Simulation summary

BaPb₂F₆ [No. 164] was studied in the Bethe-Salpeter equation (on r²SCAN's bands), where its binding energy of the lowest singlet exciton by the Bethe-Salpeter equation equals 1.173 eV, its height of the first bright exciton above the lowest singlet equals 73 meV, its separation of the lowest singlet from the first that isn't dark equals 73 meV, its total oscillator strength of the first bright exciton equals 8.67 per nm³, its best-polarised oscillator strength of the first bright exciton equals 13.0 per nm³ and its height of the lowest singlet exciton above the lowest triplet equals 521.0 meV.
Within r2SCAN meta-GGA, AlSiPN4 [P21/m] is found to have a volume of 10.6 Å³ per atom.
In the lab, PdH (NaCl type, Fm-3m) shows a superconducting temperature of 9 K (approximate value). PdH (palladium monohydride) [No. 55] was studied in anisotropic Eliashberg theory in r²SCAN, where its superconducting temperature by anisotropic Eliashberg theory in r2SCAN equals 0.2 K.
Within r2SCAN meta-GGA, MgNb₂O₄ [No. 194] is found to have a shear modulus of 52 GPa and a Young's modulus of 141 GPa.
Within r²SCAN+U, LiNiAsO4 [Pnma] is found to have a formation energy of -1.69 eV per atom.
Sc3SiO [Pm-3m] was studied in r2SCAN meta-GGA, where its magnetic moment equals 0.00 μB per atom.
Within r²SCAN+rVV10, BaCd₂Sb₂ [No. 62] (temperature: 300) is found to have a lattice thermal conductivity along c at 300 K by the Boltzmann equation in r2SCAN of 0.61 W/(m K).
Within r2SCAN meta-GGA, Sc₃AsSe₂ [No. 71] is found to have a London penetration depth without defects of 49 nm, a coherence length without defects in r2SCAN, with any correction for spin-orbit coupling of 3604 nm, a product of λ and the phonons' mean square energy in r2SCAN, with any correction for spin-orbit coupling of 163 meV² and a logarithmic mean energy of the phonons that couple in r2SCAN, with any correction for spin-orbit coupling of 18.9 meV.
Ca₂Cu₃O₅ [No. 65] was studied in Boltzmann equation in r²SCAN+U (remark: without scattering by spins), where its ratio of the best direction's lattice thermal conductivity to the worst's at 300 K by the Boltzmann equation in r2SCAN+U equals 1.49, its lattice thermal conductivity in its worst direction at 300 K by the Boltzmann equation in r2SCAN+U equals 5.27 W/(m K), its mean lattice thermal conductivity at 300 K by the Boltzmann equation in r2SCAN+U equals 6.33 W/(m K) and its mean lattice thermal conductivity in r2SCAN+U at 300 K in grains of 50 nm equals 4.9 W/(m K).
Tl₂Ti₂O₇ [No. 11] was studied in r²SCAN with the gap of HSE06, with independent particles, where its film's extinction coefficient k at 248 nm equals 1.54 and its film's refractive index n at 248 nm equals 2.96.
Within r2SCAN meta-GGA, C15 YRh₂ is found to have a density of 9.28 g/cm³, an energy above competing phases of -84 meV/atom, a cohesive energy of 5.77 eV/atom and a states at Fermi level of 0.48 per eV per atom.
Within r2SCAN meta-GGA, the (310) surface of Nb4NiGe [I422] (no spin) is found to have a surface energy of 2.57 J/m².
In experiments on Lu2O3 (Ia-3), the electronic permittivity is 4. Lu₂O₃ (lutetium(III) oxide) [No. 38] was studied in PBE0, where its electronic permittivity equals 3.24, its lowest optical vibration at Γ equals 115 cm⁻¹ and its highest vibration at Γ, with the longitudinal shift equals 681 cm⁻¹.
Within r²SCAN+U+rVV10, with HSE06's ε∞, Cu(BF4)F [P-1] is found to have a static dielectric constant of 4.1.
Within r²SCAN+rVV10, Ta₂Nb₄GaAl₃ [No. 38] is found to have a density of 8.76 g/cm³, an energy above competing phases of 7 meV/atom, a cohesive energy of 6.14 eV/atom and a states at Fermi level of 0.33 per eV per atom.
Hg₅Bi₂ [No. 166] was studied in r²SCAN+rVV10, where its magnetic moment equals 0.00 μB per atom.
CaNd₃Sc₄Te₈ [No. 164] was studied in r²SCAN, for the best-conducting or the mean polarisation (remark: above a zero of ε1 at 1.85 eV that is too damped to count), where its energy of the lowest plasmon for the best-conducting or the mean polarisation equals 15.43 eV.
A (112̄0) slab of CdAlGe₃Si₃AsS [No. 160] was studied in r2SCAN meta-GGA, where its surface energy equals 1.03 J/m².
Within r2SCAN meta-GGA, NaMo₃Te₃ [No. 176] is found to have a least plasma energy over polarisations of 0.17 eV, a ratio of the second-greatest to the greatest of the three principal plasma energies of 0.06, a share of sunlight that a flat surface absorbs of 60 %, a transmittance of daylight through a film 200 nm thick of 0.00 %, a plasmonic quality −ε1/ε2 at 555 nm of 0.00 and a reflectance at 555 nm of 41 %.
MgTeS₃ [No. 173] was studied in r²SCAN+rVV10, where its shear modulus equals 21 GPa and its Young's modulus equals 50 GPa.
Within r2SCAN meta-GGA, Ca3LaIr [Cmcm] is found to have a mean ε2 of the transitions between bands from 800 to 2500 nm of 25.9, a mean absorption of a small sphere in water from 700 to 1350 nm of 8.6 μm² per μm³ and a mean absorption of a small sphere in water from 400 to 700 nm of 32.5 μm² per μm³.
Rb₂TlInSe₄ [No. 121] (temperature: 600, bands: hse06, doping: 19) was studied in Boltzmann transport with scattering in proportion to the density of states (r²SCAN's bands fitted to HSE06's, with spin-orbit coupling), where its Seebeck coefficient with 10¹⁹ electrons per cm³ at 600 K, with scattering in proportion to the density of states equals -213 μV/K and its Seebeck coefficient with 10¹⁹ holes per cm³ at 600 K, with scattering in proportion to the density of states equals 330 μV/K.
KNbWO₆ [No. 216] was studied in r²SCANh, where its volume equals 13.1 Å³ per atom.
Within r2SCAN meta-GGA, Ta₃B₃N [No. 63] is found to have a shear modulus of 215 GPa and a Young's modulus of 529 GPa.